{"formula": "amorphous InGaZnO4", "case": "Ga atom (with a share of the trapped electrons; neighbours O at 1.90, 1.92 and 1.94 Å; nearest metal Zn at 2.59 Å; 3.98 Å from the defect) at an O vacancy holding one H (charge -1; as H on metal; the missing O was bonded to 1 In, 2 Ga and 1 Zn; nearest metals Ga at 1.8 Å, Ga at 2.1 Å, In at 2.3 Å, Zn at 2.4 Å and In at 3.7 Å)", "xc": "HSE06 on r²SCAN geometries", "remark": "such values missed their lab check; a learned potential made the glass; metals trap two of the electrons, and in HSE06 such forms are almost never as stable as charge +1", "⁷¹Ga quadrupolar coupling constant C_Q [MHz]": 11.7, "asymmetry parameter of the nuclear quadrupole interaction": 0.45}